compound, symmetry, method, remark, formation energy [eV/atom]
CdIn₂SiO₆, "P6̄m2, #187", PBEsol, -, -1.6
Sr₂ScNbO₆, "I4/m, #87", revPBE, doubtful: it includes the strain energy of another functional's geometry, -3.0